decomposition of SiH3Cl* to SiH3* + Cl* over Ni/Si-terminated NiSi(111) in the presence of coadsorbed CO (8.6 nm⁻²), surface cell area 1.16 nm² by RPBE//rev-vdW-DF2 (remark: not checked against measurements; the surface itself rearranges; the layer rearranges into a higher form than its reference, and a lower one may exist) -> ΔE_rxn (species adsorbed separately) -0.17 eV
bare (100)-oriented TiN surface, ordered monolayer of the sulfonic acid C6H6O3S (R-SO3H → RSO3* + ½ H2, R = phenyl), 4.48 molecules per square nanometre, with 2 in the computational cell by BEEF-vdW on rev-vdW-DF2 geometries (remark: not checked against measurements) -> reaction energy per molecule relative to the uncoated surface and gas-phase molecules (negative = favorable) -2.17 eV, Φ_bare 3.14 eV
aqueous conversion of [Cr(CH3N5)(OH)2(H2O)3]⁺ (octahedral, quartet, ligand bound by 1 ring N, protonated at ring N) to [Cr(CH2N5)(OH)(H2O)4]⁺ (octahedral, quartet, ligand bound by 1 ring N), balanced by liquid water; ligand, in any protonation state: 5-aminotetrazolate by PBE0-D3(BJ)/SMD//B3LYP-D4 with no outer waters (remark: not checked against measurements) -> standard free energy change ΔG° at 25 °C 12.6 kJ/mol
conversion of surface-bound Rh(N,N′-dimethylacetamidinato)(CO)2 into Rh(CH3NC(CH3)NCH2)(CO)2* and an adsorbed H atom on a (111) rhodium surface with a coadsorbed CO layer of 7.6 per nm², 1.57 nm² cell, Me-amd: N,N'-dimethylacetamidinate by rev-vdW-DF2 (remark: this method missed its lab check on clean surfaces' barriers) -> reaction barrier measured from the adsorbed reactant 0.45 eV, transition-state energy relative to that on the clean surface, both referenced to the gas phase 0.68 eV
β-Ga2O3 (C2/m) with Se on 5.56% of the O sites (3.2×10²¹ cm⁻³), periodic array of neutral dopants, site beside 3 Ga (1 of them tetrahedral), at the undoped r2SCAN lattice, no spin-orbit coupling by DFT-r2SCAN (remark: not checked against measurements) -> dopant-induced CB edge shift (host-core reference) 0.268 eV, CBM spectral weight 92 %, Se contribution to the conduction band minimum 2.9 %
decomposition of CH4* to CH3* + H* over Al/Co-terminated CoAl(110) in the presence of coadsorbed AlCl (4.4 nm⁻²), surface cell area 0.91 nm² by harmonic transition-state theory on RPBE//rev-vdW-DF2 -> log10 of the backward rate constant in site⁻¹ s⁻¹ at 300 °C and unit coverages 5.7, log10(s_r) at 300 °C, with s_r the reactive sticking coefficient without blocking by the layer -10.3
bromellite (beryllia), oxygen vacancy (V_O), spin magnetic moments of 1 and 0 μB in charge states -1 and -2, respectively by DD-r²SCAN (remark: one charge is never the lowest (negative U); a lower electronic state was found; such values missed their lab check) -> vertical optical transition energy for electron ionization at q = -2 4.06 eV, vertical photoluminescence energy for hole capture at charge -2 7.66 eV
2H-molybdenum disulphide, sulfur-site selenium next to sulfur-site nitrogen (Se_S–N_S), 2H polytype, at the measured lattice, charge 0, C1 symmetry, local vibrational mode: the 3rd highest of 4 by DFT-r2SCAN -> ω_harm 558 cm⁻¹, harmonic vibrational frequency with the defect's ¹⁴N replaced by ¹⁵N 540 cm⁻¹
Ti(CH3)Cl2* dissociation into TiCl2* and CH3* on the Si/Ti-terminated Ti5Si3(0001) surface by rev-vdW-DF2 (remark: the program warned about an electronic state) -> TS Ti···C distance (bond cleavage) 2.58 Å, magnitude of the TS imaginary frequency with the slab atoms held fixed 103 cm⁻¹, q_Bader(ads) at the TS -0.81 e, zero-point energy correction to the forward activation energy -0.02 eV
AlCTi2 (P63/mmc), Ar bound to the C vacancy, Ar adjacent to 6 Ti, incl. C vacancy formation, μ_Ar from Ar(g), μ_C from pure C by RPBE on rescaled r²SCAN geometries (remark: not checked against measurements) -> dissolution energy neglecting zero-point vibrations 9.00 eV, solution energy including r2SCAN zero-point energy 9.06 eV
cubic diamond (carbon), substitutional silver atom (Ag_C), charge +1, spin 1, about C3v symmetry, nucleus: C with 3 C at 1.50 Å and 1 Ag at 1.90 Å, 3.03 Å from the atom with the most spin by DFT-HSE06 -> carbon-13 contact hyperfine coupling -5.79 MHz, ¹³C anisotropic hyperfine parameter b (A∥ = a + 2b) -4.68 MHz, Voronoi spin population of the atom -0.069 electrons, s contribution to the site's PAW-sphere spin magnetisation -0.003 electrons, PAW-sphere p spin population of the atom -0.049 electrons
β-Si3N4(0001) surface terminated with 6.0 F and 6.0 NH per nm², ligand transfer F* + SiCl3(CH3) → Cl* + SiFCl2(CH3), which hands Cl to a top Si atom (originally bonded to 3 N and 1 F), 1.50 nm² surface cell by r²SCAN+rVV10 -> transition-state Bader charge of the reacting F atom -0.91 e, transition-state Bader charge of the reacting Cl atom -0.72 e
diffusion of the pair of substitutional S and a vacancy on Ru sites in bulk CsCl-type RuAl by DFT-r2SCAN (remark: not checked against measurements; the defect's lowest form includes an antisite, and might come apart; a path might leave an antisite behind) -> migration barrier E_m 2.17 eV
monoclinic hafnia (P21/c), hafnium-site tin next to oxygen-site carbon (Sn_Hf–C_O), on O bonded to 3 Hf at 2.08 Å on average, magnetization 0 μB per cell at charge +2 and 1 μB per cell at charge +1, not the lowest-energy form at charge +1 by HISS (remark: it has rearranged away from the named sites; one charge is never the lowest (negative U); this method missed its lab check) -> (2+/+) defect level above the top of the valence band 5.42 eV, (2+/+) defect level below the bottom of the conduction band 1.16 eV
bare a-Al2O3 surface, surface O atom (bonded to 2 Al; 2.8 Å below the adsorbate-free surface's top heavy atom) beside intact adsorbed RuCp2, surface coverage 0.90 nm⁻² by r²SCAN+rVV10 (remark: one small patch, and a learned potential made the glass; a bond of the surface opens) -> O–Al bond length 1.72 Å
wurtzite aluminum nitride, hydrogen in an interstitial position next to aluminum-site scandium (H_i–Sc_Al), spin magnetic moments of 1 and 0 μB in charge states 0 and -1, respectively by DFT-HSE06 (remark: one charge is never the lowest (negative U); such values missed their lab check) -> relaxation energy in charge state 0, from the equilibrium geometry of charge state -1 1.03 eV, Huang–Rhys factor in charge state 0, starting from the geometry of charge state -1 16, 1D effective phonon energy ħΩ, charge 0, 0/-1 CCD 60 meV, relaxation energy in charge state -1, from the equilibrium geometry of charge state 0 1.31 eV, Huang–Rhys factor in charge state -1, starting from the geometry of charge state 0 18, 1D effective phonon energy ħΩ, charge -1, 0/-1 CCD 69 meV